Calculated properties

ωB97M-V//ωB97X-D3(BJ) gives gaseous CoOI2 (name: diiodooxocobalt) a proportion of I 5p character in the extra electron's orbital in the optimised anion structure of 84 %, a proportion of Co 3d character in the extra electron's orbital in the optimised anion structure of 11 %, a proportion of O 2p character in the extra electron's orbital in the optimised anion structure of 5 % and an rms radius of the added electron's orbital at the anion equilibrium geometry of 2.6 Å.